With r2SCAN+rVV10, we obtain for Tl2CuI3 (space group Pnnm) an electron mass (along c) of 0.25 m_e, an electron mass (along a) of 0.27 m_e and an electron mass (along b) of 0.30 m_e. Calculations on ordered RbNa0.5Li0.5Se (space group Ibam) with r2SCAN+rVV10 yield an electron mass (along b) of 0.27 m_e, an electron mass (along a) of 0.28 m_e and an electron mass (along c) of 0.29 m_e. With r2SCAN+U, we obtain for Ba5Fe3W2O15 (space group C2/m) an electron mass (along b) of 0.92 m_e. With r2SCAN+rVV10, we obtain for AsN4S4F5 (space group P21/m) an electron mass (at 8° from a) of 1.1 m_e, an electron mass (along b) of 2.7 m_e and an electron mass (at 8° from the normal to the ab plane) of 6.8 m_e. Calculations on WMoS4 (space group P-3m1) with r2SCAN+rVV10 yield an electron mass (in the ab plane) of 0.54 m_e and an electron mass (along c) of 5.1 m_e. Calculations on Mn2O(PO4) (space group Pnma) with r2SCAN+U yield an electron mass (along b) of 2.8 m_e, an electron mass (along c) of 2.9 m_e and an electron mass (along a) of 3.2 m_e. With r2SCAN+rVV10, we obtain for ordered K1.5Na0.5HfSe3 (space group C2/m) an electron mass (at 12° from the normal to the bc plane) of 0.73 m_e, an electron mass (along b) of 1.1 m_e and an electron mass (at 12° from c) of 1.3 m_e. Calculations on Na4NiSeO6 (space group C2) with r2SCAN+U yield an electron mass (at 7° from [101]) of 0.49 m_e, an electron mass (along b) of 0.54 m_e and an electron mass (at 10° from [10−1]) of 0.56 m_e. Calculations on roubaultite (Cu2U3O8(CO3)2(OH)2·4H2O) with r2SCAN+rVV10 yield an electron mass (at 5° from [111]) of 12 m_e and an electron mass (at 16° from [1−10]) of 50 m_e. Calculations on BaY(PO4)2 (space group C2/m) with r2SCAN yield an electron mass (along [101]) of 0.69 m_e, an electron mass (along b) of 9.8 m_e and an electron mass (at 12° from [10−1]) of 12 m_e. Calculations on dibarium ferrite (Ba2Fe2O5) (space group Imma) with r2SCAN+U yield an electron mass (along b) of 0.96 m_e, an electron mass (along a) of 2.6 m_e and an electron mass (along c) of 16 m_e. Calculations on AgAuF6 (space group R-3) with r2SCAN yield an electron mass (in the ab plane) of 1.4 m_e and an electron mass (along c) of 1.1 m_e. With r2SCAN, we obtain for CmZnPO (space group R-3m) an electron mass (in the ab plane) of 0.88 m_e and an electron mass (along c) of 0.41 m_e. With r2SCAN, we obtain for KMoO3F (space group P21/m) an electron mass (along b) of 1.2 m_e and an electron mass (along [101]) of 22 m_e. With r2SCAN+rVV10, we obtain for Tl2CaNpS4 (space group P2/m) an electron mass (along b) of 2.7 m_e and an electron mass (along a) of 2.8 m_e. Calculations on Ca2CuO2Br (space group R-3m) with r2SCAN yield an electron mass (in the ab plane) of 0.93 m_e and an electron mass (along c) of 4.4 m_e.